Calculations on Ba2NiCuZn6 (Fm-3m) with r2SCAN yield an avg. Bader vol. (Ba) of 27.1 Å³, an avg. Bader vol. (Ni) of 16.3 Å³, an avg. Bader vol. (Cu) of 17.2 Å³ and an avg. Bader vol. (Zn) of 21.2 Å³.
With r2SCAN, we obtain for Hf2CP (R-3m) an avg. Bader vol. (Hf) of 12.1 Å³, an avg. Bader vol. (C) of 14.9 Å³ and an avg. Bader vol. (P) of 21.2 Å³.